Relaxed structures from a DFT study of interstitial Co at the 90° Shockley partial in Ge (Fd-3m)

They can include metastable forms and reference structures, such as a clean host or a free molecule. Learned potentials proposed many of the starting structures, and made any amorphous part.

The defect in the dipole's cell (CoGe576, charge -3), relaxed in r2SCAN:
577
Lattice="19.6782 -19.7375 0.0104 21.9969 19.7375 -0.0297 0 0 16.0607" pbc="T T T"
Ge 20.507 -16.858 0.022
Ge 22.787 -16.023 0.016
Ge 15.735 -13.569 0.025
Ge 22.692 -13.567 0.014
Ge 18.052 -12.738 0.023
Ge 24.969 -12.705 0.008
Ge 11.01 -10.31 0.022
Ge 18.022 -10.27 0.017
Ge 24.935 -10.267 0.004
Ge 13.344 -9.458 0.003
Ge 20.343 -9.45 0.014
Ge 20.374 -6.987 0.013
Ge 29.533 -6.252 -0.002
Ge 15.726 -6.156 0.008
Ge 22.698 -6.162 0.009
Ge 8.612 -6.147 0.006
Ge 29.578 -3.836 0.009
Ge 15.83 -3.686 0.006
Ge 22.811 -3.701 0.011
Ge 3.824 -2.88 0.015
Ge 18.203 -2.876 0.008
Ge 25.142 -2.873 0.001
Ge 18.525 -0.424 0.009
Ge 38.253 -0.428 0.006
Ge 1.132 0.414 0.04
Ge 20.859 0.419 -0.005
Ge 35.902 0.375 -0.005
Ge 35.514 2.831 0.016
Ge 21.162 2.871 -0.002
Ge 14.361 3.019 0.01
Ge 23.512 3.697 0.004
Ge 37.822 3.702 0.006
Ge 16.664 3.767 -0.003
Ge 30.674 6.022 0.024
Ge 16.723 6.203 -0.004
Ge 23.619 6.159 -0.004
Ge 33.005 6.919 0.004
Ge 19.029 7.009 -0.007
Ge 25.963 6.964 0.005
Ge 25.988 9.435 -0.006
Ge 19.046 9.458 -0.007
Ge 14.456 10.254 0.002
Ge 21.35 10.284 -0.013
Ge 28.321 10.251 0.008
Ge 14.428 12.688 0.013
Ge 21.311 12.742 -0.015
Ge 28.291 12.731 -0.011
Ge 16.707 13.533 -0.018
Ge 23.617 13.564 -0.017
Ge 23.516 16.025 -0.017
Ge 18.881 16.851 -0.017
Ge 31.59 -0.617 0.133
Ge 3.497 -0.416 0.081
Ge 7.95 0.451 0.065
Ge 30.671 3.499 0.064
Ge 13.924 0.641 0.269
Ge 11.604 0.648 1.298
Ge 11.045 3.001 1.834
Ge 12.193 -6.085 1.949
Ge 12.234 -3.582 1.868
Ge 34.658 -0.519 1.93
Ge 8.716 7.065 1.934
Ge 17.048 -16.852 2.033
Ge 19.342 -16.015 2.03
Ge 19.236 -13.557 2.027
Ge 26.125 -13.528 2
Ge 14.511 -12.792 2.034
Ge 21.538 -12.732 2.021
Ge 14.506 -10.298 2.018
Ge 21.503 -10.275 2.017
Ge 28.371 -10.252 1.979
Ge 16.841 -9.46 2.028
Ge 30.686 -9.504 1.999
Ge 9.84 -9.445 2.029
Ge 23.805 -9.44 2.015
Ge 30.637 -7.088 2.005
Ge 16.874 -6.98 2.026
Ge 23.831 -6.989 2.016
Ge 9.843 -6.936 2.009
Ge 19.218 -6.167 2.023
Ge 26.139 -6.171 2.003
Ge 32.965 -3.939 1.964
Ge 5.03 -3.691 2.026
Ge 19.328 -3.7 2.024
Ge 26.244 -3.72 2.003
Ge 21.676 -2.873 2.014
Ge 28.557 -2.925 2.024
Ge 35.202 -2.911 1.979
Ge 7.351 -2.83 2.038
Ge 14.673 -2.813 1.994
Co 32.711 -1.68 1.988
Ge 28.93 -0.48 2.033
Ge 21.962 -0.418 2
Ge 17.492 0.427 2.038
Ge 24.332 0.4 1.952
Ge 39.361 0.421 2.002
Ge 4.269 2.885 2.015
Ge 17.726 2.883 2.008
Ge 24.672 2.851 1.997
Ge 34.188 3.528 2.027
Ge 27.074 3.623 1.998
Ge 20.047 3.707 2.007
Ge 6.513 3.767 1.979
Ge 13.274 3.898 1.991
Ge 34.173 6.047 2.011
Ge 27.14 6.107 1.999
Ge 20.153 6.165 1.999
Ge 13.301 6.304 2.002
Ge 29.506 6.891 2.035
Ge 15.61 7.04 2.003
Ge 22.473 6.994 2.001
Ge 29.515 9.402 2.008
Ge 15.609 9.469 2.009
Ge 22.502 9.456 1.996
Ge 17.901 10.289 1.998
Ge 24.824 10.277 1.997
Ge 17.857 12.734 1.996
Ge 24.795 12.744 1.993
Ge 20.146 13.564 1.992
Ge 27.116 13.576 1.996
Ge 20.037 16.015 1.987
Ge 22.321 16.849 1.989
Ge 22.011 19.312 2.004
Ge 32.94 -6.344 2.072
Ge 15.182 -0.385 2.078
Ge 4.673 0.435 2.086
Ge 31.789 2.596 2.116
Ge 7.087 -0.357 2.19
Ge 31.31 0.127 2.606
Ge 11.752 -0.361 3.6
Ge 11.127 -2.765 3.906
Ge 35.845 0.382 3.91
Ge 9.892 3.854 3.857
Ge 9.875 6.277 3.917
Ge 20.518 -16.848 4.037
Ge 22.797 -16.008 4.033
Ge 15.739 -13.574 4.035
Ge 22.696 -13.555 4.028
Ge 18.056 -12.742 4.034
Ge 24.984 -12.72 4.019
Ge 11.007 -10.312 4.031
Ge 18.025 -10.277 4.029
Ge 24.948 -10.274 4.017
Ge 20.345 -9.456 4.026
Ge 13.334 -9.434 4.019
Ge 27.241 -9.445 3.996
Ge 20.375 -6.995 4.024
Ge 27.249 -7.012 4.009
Ge 13.349 -6.929 3.987
Ge 22.693 -6.164 4.021
Ge 29.557 -6.247 4.016
Ge 8.678 -6.063 4.026
Ge 15.709 -6.131 4.032
Ge 29.648 -3.83 4.002
Ge 36.281 -3.751 4.018
Ge 22.803 -3.707 4.016
Ge 15.787 -3.649 4.035
Ge 8.67 -3.542 4.013
Ge 3.796 -2.886 4.024
Ge 18.181 -2.864 4.035
Ge 25.126 -2.888 4.007
Ge 3.475 -0.421 4.033
Ge 25.35 -0.432 3.993
Ge 38.224 -0.425 3.985
Ge 1.147 0.426 4.016
Ge 20.862 0.416 4.038
Ge 27.667 0.358 3.953
Ge 28.186 2.784 4.042
Ge 35.518 2.842 4.01
Ge 14.303 2.91 3.972
Ge 21.171 2.869 4.01
Ge 7.628 3.014 4.012
Ge 16.613 3.717 4.01
Ge 23.521 3.694 4.001
Ge 37.829 3.699 4.009
Ge 16.706 6.17 4.007
Ge 23.628 6.16 4.001
Ge 33.001 6.917 4.021
Ge 19.014 6.99 4.004
Ge 25.974 6.97 3.999
Ge 12.163 7.071 4.009
Ge 19.038 9.442 3.999
Ge 26.005 9.449 3.997
Ge 12.152 9.489 4.016
Ge 14.461 10.254 4.024
Ge 21.342 10.275 4.004
Ge 28.344 10.28 4.006
Ge 21.303 12.732 3.999
Ge 28.339 12.777 3.994
Ge 16.712 13.544 4.01
Ge 23.607 13.555 3.998
Ge 23.498 16.013 3.993
Ge 18.869 16.854 3.987
Ge 31.823 -2.729 4.085
Ge 18.495 -0.411 4.086
Ge 14.041 0.451 4.056
Ge 30.648 3.505 4.12
Ge 30.661 6.026 4.066
Ge 14.445 12.68 4.068
Ge 8.059 0.625 4.293
Ge 31.113 -0.541 5.006
Ge 10.368 0.638 5.333
Ge 28.803 -0.614 5.869
Ge 10.93 2.979 5.862
Ge 17.032 -16.86 6.049
Ge 19.332 -16.025 6.047
Ge 19.23 -13.564 6.045
Ge 26.128 -13.508 6.039
Ge 14.56 -12.735 6.043
Ge 21.534 -12.739 6.039
Ge 14.53 -10.261 6.024
Ge 21.495 -10.283 6.035
Ge 28.389 -10.251 5.996
Ge 23.798 -9.454 6.025
Ge 9.838 -9.449 6.039
Ge 16.861 -9.443 6.035
Ge 30.687 -9.448 6.029
Ge 16.888 -6.974 6.029
Ge 23.815 -7.007 6.028
Ge 30.682 -7.026 6.033
Ge 9.842 -6.942 6.03
Ge 19.228 -6.164 6.031
Ge 26.119 -6.2 6.017
Ge 12.189 -6.091 6.011
Ge 26.191 -3.767 6.017
Ge 32.927 -3.769 6.021
Ge 5.016 -3.713 6.016
Ge 19.341 -3.703 6.029
Ge 12.217 -3.589 5.978
Ge 28.494 -3.019 5.993
Ge 21.686 -2.873 6.027
Ge 35.166 -2.904 6.029
Ge 7.317 -2.827 6.01
Ge 21.975 -0.421 6.036
Ge 34.912 -0.437 5.988
Ge 24.304 0.421 6.016
Ge 39.384 0.416 5.983
Ge 4.277 2.899 6.028
Ge 17.71 2.873 6.02
Ge 24.643 2.871 6.019
Ge 13.24 3.742 5.99
Ge 20.042 3.698 6.014
Ge 27.017 3.677 6.016
Ge 34.333 3.683 6.045
Ge 6.526 3.794 6.039
Ge 27.118 6.146 6.019
Ge 13.273 6.187 5.998
Ge 20.148 6.16 6.011
Ge 34.238 6.152 6.029
Ge 29.477 6.94 6.037
Ge 15.579 6.993 6.015
Ge 22.474 6.982 6.01
Ge 8.736 7.053 5.952
Ge 15.595 9.434 6.025
Ge 22.502 9.445 6.007
Ge 29.503 9.432 6.018
Ge 17.895 10.255 6.007
Ge 24.825 10.262 6.006
Ge 17.863 12.699 6.002
Ge 24.791 12.729 6
Ge 20.145 13.56 6.005
Ge 27.109 13.558 6
Ge 20.04 16.018 5.995
Ge 22.328 16.853 6
Ge 22.06 19.323 6.002
Ge 32.965 -6.205 6.054
Ge 14.628 -2.816 6.069
Ge 6.81 -0.388 6.119
Ge 4.508 0.431 6.063
Ge 17.319 0.429 6.095
Ge 14.894 -0.348 6.196
Ge 32.011 2.821 6.159
Ge 32.664 0.438 6.542
Ge 10.224 -0.39 7.609
Ge 10.847 -2.801 7.912
Ge 27.842 0.366 7.921
Ge 9.893 3.842 7.903
Ge 22.797 -16.015 8.047
Ge 22.702 -13.557 8.044
Ge 24.979 -12.689 8.039
Ge 18.023 -10.268 8.048
Ge 24.952 -10.247 8.035
Ge 13.343 -9.452 8.034
Ge 20.344 -9.448 8.044
Ge 27.252 -9.425 8.006
Ge 13.373 -6.964 8.005
Ge 20.372 -6.986 8.043
Ge 27.272 -6.985 8.022
Ge 15.726 -6.154 8.039
Ge 22.695 -6.161 8.038
Ge 29.579 -6.177 8.038
Ge 8.611 -6.145 8.036
Ge 36.326 -3.787 8
Ge 8.524 -3.667 8.021
Ge 15.83 -3.685 8.037
Ge 22.804 -3.7 8.037
Ge 29.617 -3.73 8.045
Ge 3.826 -2.882 8.041
Ge 18.202 -2.875 8.038
Ge 25.134 -2.877 8.024
Ge 18.523 -0.423 8.041
Ge 25.457 -0.425 7.987
Ge 38.347 -0.429 8.012
Ge 20.856 0.421 8.027
Ge 36.038 0.376 7.975
Ge 28.197 2.823 8.001
Ge 7.676 2.918 8.021
Ge 21.159 2.872 8.028
Ge 14.363 3.016 8.039
Ge 23.506 3.7 8.03
Ge 37.834 3.705 8.042
Ge 16.666 3.764 8.026
Ge 30.647 6.091 8.046
Ge 16.726 6.2 8.022
Ge 23.616 6.162 8.025
Ge 9.869 6.264 7.958
Ge 32.998 6.936 8.032
Ge 12.168 7.04 7.998
Ge 19.031 7.008 8.021
Ge 25.959 6.969 8.03
Ge 25.986 9.439 8.022
Ge 12.161 9.462 8.004
Ge 19.049 9.456 8.018
Ge 14.457 10.272 8.025
Ge 21.353 10.281 8.015
Ge 28.319 10.254 8.03
Ge 14.427 12.709 8.044
Ge 21.314 12.738 8.011
Ge 28.29 12.734 8.015
Ge 16.719 13.516 8.004
Ge 23.62 13.561 8.011
Ge 23.518 16.022 8.006
Ge 18.897 16.841 8.011
Ge 20.519 -16.853 8.053
Ge 15.739 -13.566 8.056
Ge 18.056 -12.735 8.054
Ge 11.008 -10.297 8.052
Ge 31.932 -2.958 8.113
Ge 3.513 -0.415 8.112
Ge 1.158 0.419 8.072
Ge 7.948 0.451 8.095
Ge 35.533 2.819 8.053
Ge 30.618 3.595 8.078
Ge 13.927 0.639 8.3
Ge 32.509 -0.635 8.755
Ge 11.605 0.647 9.327
Ge 34.802 -0.627 9.817
Ge 12.233 -3.579 9.899
Ge 11.046 3 9.863
Ge 26.128 -13.527 10.03
Ge 14.503 -10.298 10.047
Ge 21.505 -10.274 10.047
Ge 28.378 -10.248 10.007
Ge 30.691 -9.493 10.021
Ge 23.806 -9.438 10.045
Ge 30.681 -7.075 10.025
Ge 23.831 -6.987 10.043
Ge 9.841 -6.93 10.04
Ge 26.139 -6.167 10.031
Ge 12.193 -6.081 9.98
Ge 26.23 -3.715 10.034
Ge 35.225 -3.022 10.029
Ge 21.673 -2.872 10.045
Ge 14.674 -2.812 10.026
Ge 28.764 -0.452 10.005
Ge 21.955 -0.416 10.038
Ge 24.319 0.41 10.006
Ge 39.397 0.422 10.03
Ge 4.271 2.885 10.047
Ge 17.728 2.884 10.04
Ge 24.657 2.861 10.03
Ge 34.175 3.528 10.045
Ge 27.052 3.646 10.038
Ge 20.049 3.708 10.041
Ge 6.515 3.768 10.01
Ge 13.276 3.897 10.019
Ge 27.131 6.126 10.034
Ge 34.164 6.051 10.033
Ge 20.153 6.166 10.031
Ge 13.303 6.302 10.029
Ge 15.612 7.038 10.027
Ge 22.474 6.993 10.034
Ge 8.719 7.068 9.962
Ge 29.506 9.427 10.04
Ge 15.613 9.466 10.027
Ge 22.502 9.456 10.029
Ge 17.906 10.283 10.026
Ge 24.825 10.276 10.03
Ge 17.866 12.725 10.023
Ge 24.794 12.744 10.025
Ge 20.153 13.557 10.022
Ge 27.116 13.573 10.028
Ge 20.056 16.007 10.014
Ge 22.334 16.846 10.016
Ge 22.036 19.31 10.033
Ge 17.06 -16.854 10.063
Ge 19.35 -16.014 10.061
Ge 19.24 -13.556 10.057
Ge 14.507 -12.793 10.062
Ge 21.541 -12.73 10.051
Ge 16.84 -9.46 10.058
Ge 9.838 -9.436 10.06
Ge 16.873 -6.98 10.056
Ge 32.97 -6.286 10.098
Ge 19.217 -6.166 10.053
Ge 32.961 -3.868 10.11
Ge 5.029 -3.693 10.056
Ge 19.326 -3.699 10.054
Ge 28.541 -2.914 10.063
Ge 7.349 -2.831 10.069
Ge 15.183 -0.384 10.112
Ge 4.673 0.434 10.123
Ge 17.495 0.428 10.072
Ge 31.706 2.768 10.138
Ge 29.49 6.929 10.07
Ge 7.086 -0.357 10.223
Ge 31.052 0.369 10.385
Ge 11.751 -0.36 11.631
Ge 11.126 -2.764 11.938
Ge 35.817 0.357 11.89
Ge 9.892 3.852 11.886
Ge 9.875 6.274 11.945
Ge 24.979 -12.728 12.048
Ge 24.939 -10.285 12.047
Ge 27.231 -9.464 12.023
Ge 13.335 -9.431 12.049
Ge 27.231 -7.036 12.036
Ge 13.35 -6.927 12.018
Ge 29.54 -6.302 12.028
Ge 22.691 -6.163 12.05
Ge 29.572 -3.896 12.043
Ge 22.799 -3.706 12.047
Ge 8.668 -3.541 12.045
Ge 25.119 -2.883 12.04
Ge 25.366 -0.427 12.039
Ge 38.211 -0.434 11.976
Ge 27.692 0.359 12.031
Ge 35.501 2.826 12.022
Ge 14.303 2.912 12.003
Ge 21.172 2.87 12.046
Ge 7.628 3.011 12.042
Ge 16.613 3.719 12.041
Ge 23.522 3.694 12.046
Ge 37.819 3.685 12.029
Ge 16.705 6.173 12.036
Ge 23.628 6.161 12.038
Ge 33.001 6.926 12.05
Ge 19.014 6.991 12.037
Ge 25.973 6.972 12.043
Ge 12.163 7.067 12.034
Ge 19.038 9.443 12.033
Ge 12.154 9.483 12.036
Ge 26.004 9.452 12.034
Ge 14.469 10.236 12.045
Ge 21.342 10.274 12.037
Ge 28.342 10.282 12.049
Ge 21.303 12.732 12.034
Ge 28.337 12.779 12.031
Ge 16.719 13.521 12.043
Ge 23.607 13.555 12.032
Ge 23.5 16.013 12.027
Ge 18.907 16.848 12.021
Ge 20.516 -16.853 12.07
Ge 22.795 -16.013 12.065
Ge 15.733 -13.584 12.061
Ge 22.692 -13.561 12.058
Ge 18.051 -12.749 12.062
Ge 11.007 -10.306 12.06
Ge 18.022 -10.282 12.058
Ge 20.343 -9.459 12.055
Ge 20.373 -6.996 12.053
Ge 8.677 -6.062 12.06
Ge 15.71 -6.129 12.063
Ge 36.342 -3.776 12.054
Ge 15.788 -3.647 12.067
Ge 31.807 -2.998 12.113
Ge 3.797 -2.887 12.057
Ge 18.183 -2.863 12.067
Ge 3.469 -0.423 12.071
Ge 18.5 -0.409 12.122
Ge 1.137 0.421 12.061
Ge 20.87 0.416 12.082
Ge 14.039 0.453 12.087
Ge 28.172 2.799 12.074
Ge 30.646 6.082 12.103
Ge 14.451 12.652 12.068
Ge 30.606 3.586 12.174
Ge 8.058 0.623 12.326
Ge 31.262 -0.643 12.624
Ge 10.367 0.638 13.365
Ge 28.998 -0.649 13.839
Ge 10.929 2.979 13.893
Ge 28.382 -10.264 14.024
Ge 26.116 -6.199 14.044
Ge 12.19 -6.092 14.042
Ge 26.186 -3.758 14.048
Ge 12.217 -3.589 14.009
Ge 28.495 -3.029 14.038
Ge 35.172 -2.924 14.03
Ge 7.316 -2.827 14.043
Ge 34.932 -0.465 13.989
Ge 39.314 0.404 14.022
Ge 13.239 3.744 14.021
Ge 20.041 3.7 14.049
Ge 13.271 6.189 14.027
Ge 20.147 6.162 14.045
Ge 8.732 7.043 13.98
Ge 15.578 6.992 14.047
Ge 22.472 6.983 14.046
Ge 22.5 9.446 14.041
Ge 17.894 10.256 14.044
Ge 24.823 10.263 14.043
Ge 17.86 12.701 14.045
Ge 24.789 12.731 14.035
Ge 20.142 13.563 14.041
Ge 27.108 13.558 14.036
Ge 20.05 16.021 14.039
Ge 22.333 16.854 14.038
Ge 22.015 19.319 14.038
Ge 17.018 -16.866 14.077
Ge 19.321 -16.032 14.075
Ge 19.224 -13.57 14.074
Ge 26.123 -13.515 14.068
Ge 14.557 -12.742 14.07
Ge 21.528 -12.744 14.069
Ge 14.529 -10.266 14.053
Ge 21.491 -10.286 14.065
Ge 9.839 -9.452 14.073
Ge 23.794 -9.457 14.054
Ge 30.683 -9.47 14.051
Ge 16.86 -9.445 14.065
Ge 30.669 -7.053 14.056
Ge 16.889 -6.976 14.059
Ge 23.813 -7.007 14.056
Ge 9.843 -6.944 14.062
Ge 32.97 -6.28 14.07
Ge 19.23 -6.164 14.062
Ge 32.963 -3.867 14.051
Ge 5.014 -3.713 14.051
Ge 19.344 -3.703 14.061
Ge 21.691 -2.872 14.063
Ge 14.628 -2.816 14.1
Ge 22 -0.421 14.077
Ge 4.505 0.428 14.098
Ge 17.317 0.431 14.128
Ge 24.343 0.411 14.077
Ge 32.005 2.788 14.122
Ge 4.274 2.895 14.06
Ge 17.709 2.876 14.052
Ge 24.654 2.864 14.06
Ge 27.032 3.666 14.072
Ge 34.318 3.67 14.06
Ge 6.523 3.789 14.069
Ge 27.124 6.137 14.059
Ge 34.236 6.142 14.052
Ge 29.482 6.935 14.1
Ge 15.596 9.43 14.055
Ge 29.505 9.429 14.063
Ge 6.808 -0.389 14.153
Ge 14.893 -0.346 14.227
Ge 32.674 0.397 14.266
Ge 10.226 -0.391 15.64
Ge 10.848 -2.802 15.943
Ge 9.893 3.841 15.934
Ge 27.232 -9.457 16.033
Ge 13.373 -6.969 16.035
Ge 36.302 -3.764 16.03
Ge 31.847 -3.021 16.015
Ge 25.553 -0.434 16.031
Ge 28.01 0.309 15.952
Ge 28.244 2.781 16.034
Ge 9.866 6.263 15.99
Ge 12.165 7.038 16.03
Ge 12.155 9.459 16.036
Ge 27.234 -7.028 16.051
Ge 8.525 -3.669 16.052
Ge 7.675 2.917 16.052
